Computed values

| compound | symmetry | method | result |
|---|---|---|---|
| PtNi2Hf | P4/mmm | DFT (r2SCAN) | mean net atomic charge of Hf from Bader analysis 1.77 e; mean net atomic charge of Ni from Bader analysis -0.28 e; mean net atomic charge of Pt from Bader analysis -1.21 e |
| LaTlP2S6 | P2_1/c | r²SCAN+rVV10 | mean net atomic charge of Tl from Bader analysis 0.68 e; mean net atomic charge of La from Bader analysis 1.97 e; mean net atomic charge of P from Bader analysis 1.38 e; mean net atomic charge of S from Bader analysis -0.90 e |
| Zn9Pd2Ca3 | Immm | DFT (r2SCAN) | mean net atomic charge of Ca from Bader analysis 1.37 e; mean net atomic charge of Pd from Bader analysis -0.84 e; mean net atomic charge of Zn from Bader analysis -0.27 e |
| CeSrN2 | R-3m | DFT (r2SCAN) | mean net atomic charge of Sr from Bader analysis 1.43 e; mean net atomic charge of Ce from Bader analysis 1.99 e; mean net atomic charge of N from Bader analysis -1.71 e |
| La4NS3Cl3 | P63mc | DFT (r2SCAN) | mean net atomic charge of La from Bader analysis 1.97 e; mean net atomic charge of N from Bader analysis -1.67 e; mean net atomic charge of S from Bader analysis -1.29 e; mean net atomic charge of Cl from Bader analysis -0.79 e |
| BaSrAgIn | Amm2 | DFT (r2SCAN) | mean net atomic charge of Ba from Bader analysis 1.12 e; mean net atomic charge of Sr from Bader analysis 1.27 e; mean net atomic charge of Ag from Bader analysis -1.19 e; mean net atomic charge of In from Bader analysis -1.21 e |
| GaZn2SbO6 | R3 | DFT (r2SCAN) | mean net atomic charge of Zn from Bader analysis 1.36 e; mean net atomic charge of Ga from Bader analysis 2.04 e; mean net atomic charge of Sb from Bader analysis 3.06 e; mean net atomic charge of O from Bader analysis -1.30 e |
| Re2TlCsO8 | P-3m1 | r²SCAN+rVV10 | mean net atomic charge of Cs from Bader analysis 0.92 e; mean net atomic charge of Tl from Bader analysis 0.90 e; mean net atomic charge of Re from Bader analysis 2.90 e; mean net atomic charge of O from Bader analysis -0.95 e |
| HgAg2Cs3F9 | P-3m1 | DFT (r2SCAN) | mean net atomic charge of Cs from Bader analysis 0.92 e; mean net atomic charge of Ag from Bader analysis 1.21 e; mean net atomic charge of Hg from Bader analysis 1.32 e; mean net atomic charge of F from Bader analysis -0.72 e |
| Sm3Ir4Sn13 | Pm-3n | DFT (r2SCAN) | mean net atomic charge of Sm from Bader analysis 1.56 e; mean net atomic charge of Ir from Bader analysis -1.42 e; mean net atomic charge of Sn from Bader analysis 0.08 e |
| SnAu6Sr2Si | Pmmn | DFT (r2SCAN) | mean net atomic charge of Sr from Bader analysis 1.51 e; mean net atomic charge of Au from Bader analysis -0.76 e; mean net atomic charge of Sn from Bader analysis 0.54 e; mean net atomic charge of Si from Bader analysis 1.03 e |
| Mg7Cu2O9 | P-1 | DFT (r2SCAN) | mean net atomic charge of Cu from Bader analysis 1.13 e; mean net atomic charge of Mg from Bader analysis 1.75 e; mean net atomic charge of O from Bader analysis -1.61 e |
| Yb2O6S | C2/c | DFT (r2SCAN) | mean net atomic charge of Yb from Bader analysis 2.20 e; mean net atomic charge of S from Bader analysis 4.11 e; mean net atomic charge of O from Bader analysis -1.42 e |
| BaCuGa2Si | Imm2 | DFT (r2SCAN) | mean net atomic charge of Ba from Bader analysis 1.19 e; mean net atomic charge of Cu from Bader analysis -0.24 e; mean net atomic charge of Ga from Bader analysis -0.15 e; mean net atomic charge of Si from Bader analysis -0.64 e |
| UZnKN3 | P2_1/m | DFT (r2SCAN) | mean net atomic charge of K from Bader analysis 0.82 e; mean net atomic charge of Zn from Bader analysis 1.01 e; mean net atomic charge of U from Bader analysis 2.50 e; mean net atomic charge of N from Bader analysis -1.44 e |
| RhFe2Cr | Pmm2 | DFT (r2SCAN) | mean net atomic charge of Cr from Bader analysis 0.69 e; mean net atomic charge of Fe from Bader analysis 0.10 e; mean net atomic charge of Rh from Bader analysis -0.89 e |
| Cu4Dy3Si4 | Immm | DFT (r2SCAN) | mean net atomic charge of Dy from Bader analysis 1.54 e; mean net atomic charge of Cu from Bader analysis -0.31 e; mean net atomic charge of Si from Bader analysis -0.85 e |
| AlHf3CN | P-3m1 | DFT (r2SCAN) | mean net atomic charge of Hf from Bader analysis 1.68 e; mean net atomic charge of Al from Bader analysis -0.88 e; mean net atomic charge of C from Bader analysis -2.16 e; mean net atomic charge of N from Bader analysis -1.99 e |
| RuHoB2 | Pnma | DFT (r2SCAN) | mean net atomic charge of Ho from Bader analysis 1.57 e; mean net atomic charge of Ru from Bader analysis -0.38 e; mean net atomic charge of B from Bader analysis -0.60 e |
| MnAgNa2Cl5 | Cmc2_1 | r²SCAN+U | mean net atomic charge of Na from Bader analysis 0.89 e; mean net atomic charge of Ag from Bader analysis 0.60 e; mean net atomic charge of Mn from Bader analysis 1.45 e; mean net atomic charge of Cl from Bader analysis -0.77 e |
| Ag2Ga3Al | C2/m | DFT (r2SCAN) | mean net atomic charge of Ag from Bader analysis -0.27 e; mean net atomic charge of Ga from Bader analysis -0.16 e; mean net atomic charge of Al from Bader analysis 1.02 e |
| Al2NaRbSi2 | P4mm | DFT (r2SCAN) | mean net atomic charge of Rb from Bader analysis 0.70 e; mean net atomic charge of Na from Bader analysis 0.81 e; mean net atomic charge of Al from Bader analysis 1.72 e; mean net atomic charge of Si from Bader analysis -2.48 e |
| C2H7I3N2O2 | P2_1/c | r²SCAN+rVV10 | mean net atomic charge of C from Bader analysis 1.52 e; mean net atomic charge of H from Bader analysis 0.39 e; mean net atomic charge of O from Bader analysis -1.24 e; mean net atomic charge of N from Bader analysis -1.27 e; mean net atomic charge of I from Bader analysis -0.25 e |
| IrGaSrO5 | C2/c | DFT (r2SCAN) | mean net atomic charge of Sr from Bader analysis 1.66 e; mean net atomic charge of Ga from Bader analysis 1.92 e; mean net atomic charge of Ir from Bader analysis 2.10 e; mean net atomic charge of O from Bader analysis -1.14 e |
| IrNaCl4 | C2/m | r²SCAN+rVV10 | mean net atomic charge of Na from Bader analysis 0.87 e; mean net atomic charge of Ir from Bader analysis 1.03 e; mean net atomic charge of Cl from Bader analysis -0.48 e |
| InCo5La11 | C2/m | DFT (r2SCAN) | mean net atomic charge of La from Bader analysis 0.87 e; mean net atomic charge of Co from Bader analysis -1.57 e; mean net atomic charge of In from Bader analysis -1.68 e |
| ZnAg2SiSe4 | I-4 | DFT (r2SCAN) | mean net atomic charge of Ag from Bader analysis 0.36 e; mean net atomic charge of Zn from Bader analysis 0.84 e; mean net atomic charge of Si from Bader analysis 2.19 e; mean net atomic charge of Se from Bader analysis -0.93 e |
| C12H8CaN2O6 | P2_1/c | r²SCAN+rVV10 | mean net atomic charge of Ca from Bader analysis 1.68 e; mean net atomic charge of C from Bader analysis 0.44 e; mean net atomic charge of O from Bader analysis -1.10 e; mean net atomic charge of N from Bader analysis -0.70 e; mean net atomic charge of H from Bader analysis 0.13 e |
| NiMnScGe2 | I-4m2 | DFT (r2SCAN) | mean net atomic charge of Sc from Bader analysis 1.59 e; mean net atomic charge of Mn from Bader analysis 0.54 e; mean net atomic charge of Ni from Bader analysis -0.35 e; mean net atomic charge of Ge from Bader analysis -0.89 e |
| Ir2NiCr | Pmmm | DFT (r2SCAN) | mean net atomic charge of Cr from Bader analysis 1.03 e; mean net atomic charge of Ni from Bader analysis 0.23 e; mean net atomic charge of Ir from Bader analysis -0.63 e |
| Ni9AlGe2 | P4/mmm | DFT (r2SCAN) | mean net atomic charge of Ni from Bader analysis -0.28 e; mean net atomic charge of Al from Bader analysis 2.05 e; mean net atomic charge of Ge from Bader analysis 0.22 e |
| LaSrSe2 | R-3m | r²SCAN+rVV10 | mean net atomic charge of Sr from Bader analysis 1.43 e; mean net atomic charge of La from Bader analysis 1.61 e; mean net atomic charge of Se from Bader analysis -1.52 e |